amorphous SiO2 with a surface OH density of 4.1 nm⁻², C atom (in a molecule with no bond to the surface; bonded to 2 H, C and P) of intact adsorbed BuPO3H2, areal coverage of 0.69 per square nanometer by HSE06 ΔSCF on r2SCAN+rVV10 geometries (remark: its lab check passed, but had no case like this; one small patch, and a learned potential made the glass; the surface is metastable, as it has a lower form) → C 1s XPS binding energy referred to the vacuum level of the surface before adsorption and calibrated to a single measured peak 290.49 eV
Ru(0001), with a quarter layer of O in hcp hollows (2×2), C atom (bonded to 2 F and C, and to Ru of the surface) of intact adsorbed hexafluorobutadiene, coverage 0.99 per nm² by RPBE ΔSCF on r2SCAN+rVV10 geometries (remark: its lab check passed, but had no case like this; at best metastable, as a reacted form is lower; a bond of the surface opens) → C 1s XPS peak position on a Fermi-referenced binding-energy scale calibrated with one measured line 287.29 eV